VNi6Pt2 (C2/m) was studied in r2SCAN, where its ρλ figure of merit along the worst transport axis equals 13.2 ×10⁻¹⁶ Ω m² and its transport spin polarization equals 13 %.
Within r2SCAN, NbGaO4 (C2/m, no. 12) is found to have a K/G of 2.80, a longitudinal speed of sound of 7.43 km/s, a speed of sound (transverse waves) of 3.65 km/s, a Debye velocity of 4.10 km/s, a Debye temperature θD of 527 K and a minimum lattice thermal conductivity of 1.5 W/mK.
WTi2 (I4/mmm, no. 139) was studied in r2SCAN, where its Im ε_inter at ħω = 0.5 eV equals 42, its Im ε_inter at ħω = 0.75 eV equals 40, its Im ε_inter at ħω = 1 eV equals 33, its Im ε_inter at ħω = 1.25 eV equals 31, its Im ε_inter at ħω = 1.5 eV equals 27 and its Im ε_inter at ħω = 2 eV equals 20.
Mn3TeO8 (C2/m, no. 12) was studied in r²SCAN+U+rVV10, where its hole effective mass at 18° from [10−1] equals 0.66 m_0, its hole effective mass along the b axis equals 1.7 m_0 and its hole effective mass at 19° from [101] equals 7.3 m_0.
Cs6OS2 (P21/c, no. 14) was studied in r²SCAN+rVV10 shifted to the HSE06 gap, where its n(589 nm) at 10° from the a axis equals 2.10, its real part of the refractive index for E ∥ b at 589 nm equals 2.11 and its RI at 589 nm (45° from the c axis) equals 2.12.
C2H10BGa (P212121) was studied in r²SCAN+rVV10 shifted to the HSE06 gap, where its refractive index along the a axis at 589 nm equals 1.67, its real part of the refractive index for E ∥ b at 589 nm equals 1.68 and its real part of the refractive index for E ∥ c at 589 nm equals 1.65.
Co3V2O8 (Cmc21) was studied in r²SCAN+U, where its second-order elastic constant C44 equals 56.5 GPa, its second-order elastic constant C55 equals 66.5 GPa and its second-order elastic constant C66 equals 57.1 GPa.
Within r²SCAN+rVV10, C10H12O3 (P-1, no. 2) is found to have an E_f of -0.31 eV per atom.
C11H8ClN3O (P-1, no. 2) was studied in r²SCAN+rVV10 shifted to the HSE06 gap, where its photon energy at which the direct absorption coefficient reaches 1 μm⁻¹ equals 3.45 eV, its calculated optical absorption onset relative to Eg equals 0.05 eV, its photon energy at which the direct absorption coefficient reaches 10 μm⁻¹ equals 3.59 eV, its optical absorption coefficient for vertical transitions at a wavelength of 589 nm equals 0.00 per μm and its ideal solar cell efficiency η (thickness L = 0.5 μm, direct absorption) equals 1.4 %.
Within r²SCAN+rVV10, PuICl6 (C2/m, no. 12) is found to have an atomic volume of 35.8 Å^3/atom.
Within r²SCAN+rVV10, TeSe2 (R-3m, no. 166) is found to have an ab-plane effective electron mass of 0.12 m_0 and a me* along c of 0.42 m_0.
Within r²SCAN shifted to the HSE06 gap, RhKF5 (Imma, no. 74) is found to have a long-wavelength refractive index of 1.66, a high-frequency relative permittivity of 2.75, an index of refraction n for 589 nm light of 1.71, a long-wavelength birefringence of 0.051, a birefringence at a wavelength of 589 nm of 0.043 and a photon energy at which the direct absorption coefficient reaches 1 μm⁻¹ of 3.17 eV.
Within r2SCAN, Ru3V2Si2 (R3m, no. 160) is found to have a net spin moment of 0.00 μB per atom.
Fe3BO6 (Pnma, no. 62) was studied in r²SCAN+U, where its net spin moment equals 0.00 μB per atom.
MgFeGa4O8 (Cm) was studied in r²SCAN+U, where its density of states effective mass for electrons equals 0.28 m_0, its NC (300 K) equals 3.6e+18 cm^-3, its spacing of the two lowest conduction bands in the spin channel of the CBM equals 2.27 eV, its hole effective mass equals 22 m_0, its mh* (DOS) equals 17 m_0 and its Nv at 300 K equals 1.8e+21 cm^-3.
Within r2SCAN, CaPt4In6 (P-6m2) is found to have a plasma frequency of 5.05 eV, an rms electron group velocity at EF of 7.24 ×10⁵ m/s, a product of resistivity and mean free path of 15.3 ×10⁻¹⁶ Ω m², a plasma frequency along the direction where it is lowest of 4.02 eV, a maximum plasma frequency of 6.66 eV and a product of bulk resistivity and mean free path (ρ0λ) along the optimal axis of 9.87 ×10⁻¹⁶ Ω m².
Within r2SCAN, Zn6TiSc2 (P6/mmm, no. 191) is found to have a d ln M/d ln V of 2.09 and a K of 90.5 GPa.
ZnLa2Sr (P4/mmm, no. 123) was studied in r2SCAN, where its absolute value of eQV_zz/h at the lanthanum nucleus equals 50.1 MHz, its highest NQR transition frequency for La equals 10.7 MHz, its Vzz at the Zn nucleus equals 1.23 ×10²¹ V/m², its ηQ(Zn) equals 0.00, its absolute value of eQV_zz/h at the zinc nucleus equals 3.61 MHz and its highest NQR transition frequency for Zn equals 1.08 MHz.
Within r2SCAN, K2Np3TiO12 (R-3m) is found to have a net spin moment of 0.00 μB per atom.
AgAu4Zn8 (Pmm2) was studied in r2SCAN, where its ρλ figure of merit along the worst transport axis equals 21.8 ×10⁻¹⁶ Ω m².
Within r2SCAN, In8PtLa2 (P4/mmm, no. 123) is found to have a wavelength of the reflectance dip of 740 nm and a minimum reflectance of the dip of 64 %.
Zr3Tl3LiS8 (R-3m, no. 166) was studied in r²SCAN+SOC, where its magnitude of the valence-band spin splitting equals 0.00 meV, its VB spin-splitting coefficient α equals 0.00 eV Å, its spin splitting of the conduction band equals 0.00 meV and its k-linear conduction-band spin-splitting coefficient equals 0.00 eV Å.
Within HSE06, AuFeCaP (P4/nmm, no. 129) is found to have a calculated Eg of 0.00 eV.
Within r2SCAN, RhOF (P21, no. 4) is found to have an effective mass of electrons of 2.40 m_0.